With r2SCAN+rVV10, we obtain for rhombohedral Cs2Sn2O3 (space group R-3m) a conduction-band density of states effective mass of 0.70 m_0, a lightest principal electron mass of 0.38 m_0, a largest principal value of the conduction-band effective mass tensor of 0.61 m_0, an energy separation to the next conduction band at the CBM of 0.00 eV, a hole DOS mass of 0.26 m_0 and a smallest principal effective mass of holes of 0.26 m_0. Calculations on monoclinic Sb2AsS2 (space group C2/m) with r2SCAN+D4 yield a conduction-band density of states effective mass of 0.42 m_0, a minimum interband spacing to the next-higher band over near-edge electron states of 0.51 eV, a lightest principal electron mass of 0.09 m_0, a largest principal value of the conduction-band effective mass tensor of 1.09 m_0, an energy separation to the next conduction band at the CBM of 1.03 eV and a hole DOS mass of 0.42 m_0. With r²SCAN, we obtain for orthorhombic GaSi3P (space group Pmn2_1) a conduction-band density of states effective mass of 1.05 m_0, a lightest principal electron mass of 0.29 m_0, a largest principal value of the conduction-band effective mass tensor of 0.58 m_0, an energy separation to the next conduction band at the CBM of 0.04 eV, a hole DOS mass of 1.13 m_0 and a smallest principal effective mass of holes of 0.39 m_0. Calculations on orthorhombic SrHfSeS2 (space group Pnma) with r2SCAN+rVV10 yield a conduction-band density of states effective mass of 0.64 m_0, a lightest principal electron mass of 0.25 m_0, a largest principal value of the conduction-band effective mass tensor of 1.44 m_0, an energy separation to the next conduction band at the CBM of 0.31 eV, a hole DOS mass of 0.74 m_0 and a smallest principal effective mass of holes of 0.29 m_0. Calculations on CaPbI4 (space group Pmma) with r²SCAN yield a conduction-band density of states effective mass of 1.52 m_0, a lightest principal electron mass of 0.10 m_0, an energy separation to the next conduction band at the CBM of 1.18 eV, a hole DOS mass of 0.87 m_0, a smallest principal effective mass of holes of 0.73 m_0 and a largest principal effective mass of holes of 1.36 m_0. With r²SCAN, we obtain for orthorhombic Zn4AlPS4 (space group Imm2) a conduction-band density of states effective mass of 0.21 m_0, a lightest principal electron mass of 0.22 m_0, a largest principal value of the conduction-band effective mass tensor of 0.23 m_0, an energy separation to the next conduction band at the CBM of 0.83 eV, a hole DOS mass of 1.45 m_0 and a smallest principal effective mass of holes of 0.23 m_0. Calculations on orthorhombic Zn2Si2As3P (space group Fmm2) with r2SCAN+D4 yield a conduction-band density of states effective mass of 0.23 m_0, a minimum interband spacing to the next-higher band over near-edge electron states of 0.77 eV, a lightest principal electron mass of 0.14 m_0, a largest principal value of the conduction-band effective mass tensor of 0.26 m_0, an energy separation to the next conduction band at the CBM of 0.88 eV and a hole DOS mass of 0.65 m_0. With r²SCAN, we obtain for rambergite (MnS) a conduction-band density of states effective mass of 3.20 m_0, a lightest principal electron mass of 1.52 m_0, a largest principal value of the conduction-band effective mass tensor of 5.43 m_0, an energy separation to the next conduction band at the CBM of 0.11 eV, a hole DOS mass of 6.59 m_0 and a smallest principal effective mass of holes of 3.77 m_0. Calculations on SrHgO2 (space group R-3m) with r2SCAN+rVV10 yield a conduction-band density of states effective mass of 0.67 m_0, a lightest principal electron mass of 0.36 m_0, a largest principal value of the conduction-band effective mass tensor of 0.95 m_0, an energy separation to the next conduction band at the CBM of 3.86 eV, a hole DOS mass of 3.37 m_0 and a smallest principal effective mass of holes of 0.90 m_0. With r2SCAN+rVV10, we obtain for rhombohedral Ag2IrNbS4 (space group R3m) a conduction-band density of states effective mass of 1.58 m_0, a lightest principal electron mass of 0.28 m_0, a largest principal value of the conduction-band effective mass tensor of 0.49 m_0, an energy separation to the next conduction band at the CBM of 1.47 eV, a hole DOS mass of 1.71 m_0 and a smallest principal effective mass of holes of 0.41 m_0. Calculations on hexagonal LiBaSb (space group P6_3/mmc) with r2SCAN+rVV10 yield a conduction-band density of states effective mass of 1.12 m_0, a lightest principal electron mass of 0.32 m_0, a largest principal value of the conduction-band effective mass tensor of 0.84 m_0, an energy separation to the next conduction band at the CBM of 0.48 eV, a hole DOS mass of 0.62 m_0 and a smallest principal effective mass of holes of 0.34 m_0. With r2SCAN+D4, we obtain for α-GeTe a conduction-band density of states effective mass of 0.87 m_0, a minimum interband spacing to the next-higher band over near-edge electron states of 0.21 eV, a lightest principal electron mass of 0.11 m_0, a largest principal value of the conduction-band effective mass tensor of 0.36 m_0, an energy separation to the next conduction band at the CBM of 0.28 eV and a hole DOS mass of 1.01 m_0. With r2SCAN+rVV10, we obtain for monoclinic InRhSe2Cl2 (space group P2_1/m) a conduction-band density of states effective mass of 2.75 m_0, a lightest principal electron mass of 0.51 m_0, a largest principal value of the conduction-band effective mass tensor of 5.30 m_0, an energy separation to the next conduction band at the CBM of 0.47 eV, a hole DOS mass of 1.23 m_0 and a smallest principal effective mass of holes of 0.18 m_0. Calculations on BiCl3 (space group Cmcm) with r²SCAN yield a conduction-band density of states effective mass of 0.66 m_0, an electron effective mass along the lightest direction (r2SCAN) of 0.36 m_0, a largest principal value of the conduction-band effective mass tensor of 1.63 m_0, an energy separation to the next conduction band at the CBM of 1.06 eV, a hole DOS mass of 9.47 m_0 and a smallest principal effective mass of holes of 1.43 m_0. With r2SCAN+rVV10, we obtain for orthorhombic Cs2Te5 (space group Cmcm) a conduction-band density of states effective mass of 0.99 m_0, a lightest principal electron mass of 0.14 m_0, a largest principal value of the conduction-band effective mass tensor of 3.62 m_0, an energy separation to the next conduction band at the CBM of 0.58 eV, a hole DOS mass of 0.55 m_0 and a smallest principal effective mass of holes of 0.27 m_0. Calculations on monoclinic MgCd2TeO6 (space group P2_1/c) with r²SCAN yield a conduction-band density of states effective mass of 0.27 m_0, a lightest principal electron mass of 0.27 m_0, a largest principal value of the conduction-band effective mass tensor of 0.28 m_0, an energy separation to the next conduction band at the CBM of 2.54 eV, a hole DOS mass of 2.77 m_0 and a smallest principal effective mass of holes of 1.90 m_0. With r2SCAN+rVV10, we obtain for trigonal GaPBr (space group P-3m1) a conduction-band density of states effective mass of 0.69 m_0, a lightest principal electron mass of 0.16 m_0, an energy separation to the next conduction band at the CBM of 1.47 eV, a hole DOS mass of 1.60 m_0, a smallest principal effective mass of holes of 0.54 m_0 and a largest principal effective mass of holes of 2.96 m_0. With r2SCAN+rVV10, we obtain for rhombohedral MnGe3Se4 (space group R3m) a conduction-band density of states effective mass of 0.53 m_0, a lightest principal electron mass of 0.21 m_0, a largest principal value of the conduction-band effective mass tensor of 0.34 m_0, an energy separation to the next conduction band at the CBM of 0.00 eV, a hole DOS mass of 0.15 m_0 and a smallest principal effective mass of holes of 0.07 m_0. Calculations on monoclinic Cd8Te7Cl2 (space group Cm) with r2SCAN+rVV10 yield a conduction-band density of states effective mass of 0.16 m_0, a lightest principal electron mass of 0.16 m_0, a largest principal value of the conduction-band effective mass tensor of 0.18 m_0, an energy separation to the next conduction band at the CBM of 0.99 eV, a hole DOS mass of 1.17 m_0 and a smallest principal effective mass of holes of 0.31 m_0. Calculations on orthorhombic SnBrCl (space group Pnma) with r2SCAN+rVV10 yield a conduction-band density of states effective mass of 1.767 m_0, a lightest principal electron mass of 0.29 m_0, a largest principal value of the conduction-band effective mass tensor of 2.438 m_0, an energy separation to the next conduction band at the CBM of 0.12 eV, a hole DOS mass of 2.991 m_0 and a smallest principal effective mass of holes of 1.032 m_0. With r2SCAN+rVV10, we obtain for orthorhombic In3P2SI (space group Pmn2_1) a conduction-band density of states effective mass of 0.17 m_0, a lightest principal electron mass of 0.14 m_0, a largest principal value of the conduction-band effective mass tensor of 0.24 m_0, an energy separation to the next conduction band at the CBM of 0.48 eV, a hole DOS mass of 1.69 m_0 and a smallest principal effective mass of holes of 0.35 m_0. With r2SCAN+rVV10, we obtain for orthorhombic Rb2Pd3Se4 (space group Fmmm) a conduction-band density of states effective mass of 1.44 m_0, a lightest principal electron mass of 0.50 m_0, a largest principal value of the conduction-band effective mass tensor of 1.63 m_0, an energy separation to the next conduction band at the CBM of 0.71 eV, a hole DOS mass of 2.50 m_0 and a smallest principal effective mass of holes of 1.05 m_0. With r2SCAN+rVV10, we obtain for tetragonal Zn2GeSiAs4 (space group I-4) a conduction-band density of states effective mass of 0.32 m_0, a lightest principal electron mass of 0.18 m_0, a largest principal value of the conduction-band effective mass tensor of 0.20 m_0, an energy separation to the next conduction band at the CBM of 0.58 eV, a hole DOS mass of 0.53 m_0 and a smallest principal effective mass of holes of 0.32 m_0. Calculations on rhombohedral ScGeTe3 (space group R-3) with r2SCAN+D4 yield a conduction-band density of states effective mass of 3.33 m_0, a minimum interband spacing to the next-higher band over near-edge electron states of 0.70 eV, a lightest principal electron mass of 0.53 m_0, an energy separation to the next conduction band at the CBM of 0.79 eV, a hole DOS mass of 1.49 m_0 and a smallest energy separation to the next band among states near the valence band maximum of 0.00 eV. Calculations on rhombohedral NaCrSe2 (space group R-3m) with r²SCAN yield a conduction-band density of states effective mass of 1.15 m_0, a lightest principal electron mass of 0.46 m_0, a largest principal value of the conduction-band effective mass tensor of 0.72 m_0, an energy separation to the next conduction band at the CBM of 1.13 eV, a hole DOS mass of 2.47 m_0 and a smallest principal effective mass of holes of 1.55 m_0. Calculations on trigonal InGaTeO6 (space group P312) with r²SCAN yield a conduction-band density of states effective mass of 0.25 m_0, a lightest principal electron mass of 0.25 m_0, a largest principal value of the conduction-band effective mass tensor of 0.265 m_0, an energy separation to the next conduction band at the CBM of 4.82 eV, a hole DOS mass of 17.185 m_0 and a smallest principal effective mass of holes of 1.884 m_0. With r²SCAN, we obtain for Ba2FeTaO6 (space group Fm-3m) a conduction-band density of states effective mass of 7.54 m_0, a lightest principal electron mass of 3.19 m_0, a largest principal value of the conduction-band effective mass tensor of 3.19 m_0, an energy separation to the next conduction band at the CBM of 0.02 eV, a hole DOS mass of 2.61 m_0 and a smallest principal effective mass of holes of 1.07 m_0. With r²SCAN, we obtain for TlBa2Nb3O10 (space group P4/mmm) a conduction-band density of states effective mass of 0.88 m_0, a lightest principal electron mass of 0.30 m_0, an energy separation to the next conduction band at the CBM of 0.50 eV, a hole DOS mass of 3.97 m_0, a smallest principal effective mass of holes of 1.46 m_0 and a separation ΔE between the top valence band and the next lower band at the hole band edge of 0.00 eV. Calculations on CaSnSiO5 (space group C2/c) with r²SCAN yield a conduction-band density of states effective mass of 0.44 m_0, a lightest principal electron mass of 0.41 m_0, a largest principal value of the conduction-band effective mass tensor of 0.47 m_0, an energy separation to the next conduction band at the CBM of 2.72 eV, a hole DOS mass of 6.78 m_0 and a smallest principal effective mass of holes of 1.34 m_0. With r2SCAN+rVV10, we obtain for V2O5 (space group C2/m) a conduction-band density of states effective mass of 6.38 m_0, a lightest principal electron mass of 2.27 m_0, a largest principal value of the conduction-band effective mass tensor of 42.98 m_0, an energy separation to the next conduction band at the CBM of 0.05 eV, a hole DOS mass of 6.89 m_0 and a smallest principal effective mass of holes of 3.09 m_0. With r²SCAN, we obtain for trigonal Tl2Ga2Sb2O7 (space group P-3m1) a conduction-band density of states effective mass of 0.95 m_0, a lightest principal electron mass of 0.59 m_0, a largest principal value of the conduction-band effective mass tensor of 0.64 m_0, an energy separation to the next conduction band at the CBM of 1.22 eV, a hole DOS mass of 16.61 m_0 and a smallest principal effective mass of holes of 6.35 m_0. Calculations on KNbS2 (space group P63/mmc) with r²SCAN yield a conduction-band density of states effective mass of 4.09 m_0, a lightest principal electron mass of 0.68 m_0, a largest principal value of the conduction-band effective mass tensor of 0.99 m_0, an energy separation to the next conduction band at the CBM of 0.51 eV, a hole DOS mass of 0.55 m_0 and a smallest principal effective mass of holes of 0.42 m_0.